Simulation summary

Compound, System, Method, Remark, Oxygen-17 quadrupole coupling constant (QCC) [MHz]
α-quartz SiO2, "interstitial lithium atom paired with silicon-site gallium (Li_i–Ga_Si), charge -1, spin 1/2, about C1 symmetry, nucleus: O with 1 Si at 1.57 Å and 1 Ga at 1.88 Å, 1.88 Å from the atom with the most spin", r²SCAN on HSE06 geometries, "this charge is never the stable one; the sign means little, as η is near 1", -2.88